DFT results

PBE run on HfO3Sr (space group Cmcm), uniaxially strained by -0.5% along [100] finished: mean atomic volume = 13.9 Å³/atom
PBE run on AlCV2 MAX phase (space group P63/mmc), uniaxially strained by +1% along [0001] finished: electronic density of states near the Fermi level (within about 0.2 eV) = 0.562 states/eV per atom
PBEsol run on CoNi7Al8 (space group Pmmm), +1% biaxial strain in the (001) plane, other dimensions held finished: electronic density of states near the Fermi level (within about 0.4 eV) = 0.485 states/eV per atom, electron spin polarization in an energy window around E_F = -2.64 %, maximum atom-resolved spin moment = 0.438 μB
PET-MAD-S 1.6 (machine-learned potential) run on Ga2AsSb (space group Ima2) finished: formation enthalpy = -0.31 eV atom⁻¹
rev-vdW-DF2 run on CPbSiSn (space group Pmm2) (remark: doubtful: it includes the strain energy of another functional's geometry) finished: formation enthalpy = 0.45 eV atom⁻¹
PBEsol run on HfSi2N4 (space group Imma), on the lattice of GeSi2N4 finished: CBM effective mass = 0.31 m_e
PBEsol run on Ge2SiSn (space group Cm), (100) plane strained biaxially by -2% finished: theoretical energy band gap = 0.00 eV
PBE+D4 run on Zn2GaAl3O8 (space group Cm) finished: theoretical energy band gap = 2.48 eV
PBEsol run on Al5As3GaP3 (space group P3m1) finished: mean atomic volume = 21.6 Å³/atom
CHGNet 0.3.0 (machine-learned potential) run on CSi7 (space group P-43m), (001) plane strained biaxially by -3% finished: mean atomic volume = 16.9 Å³/atom
PBE run on MgO6Sn2Zn (space group R3) finished: formation enthalpy = -1.80 eV atom⁻¹
SCAN run on CsP2Ti2 (space group I4/mmm) finished: electronic density of states near the Fermi level (within about 0.2 eV) = 0.550 states/eV per atom
PBEsol run on GaSiTi2 (space group P63/mmc) finished: mean atomic volume = 16.7 Å³/atom
PBEsol run on antifluorite Li2Se (space group Fm-3m), (110) plane strained biaxially by +1.5% finished: strain energy = 1.879 meV/atom, mean in-plane normal stress in the tension-positive convention = 1.147 GPa
PBE0@PBE run on Cl5K3Rb2 (space group C2/m), (001) plane strained biaxially by -2% finished: theoretical energy band gap = 7.31 eV
MACE-MPA-0 (machine-learned potential) run on LiNa3O2 (space group Pn-3m) finished: mean atomic volume = 13.3 Å³/atom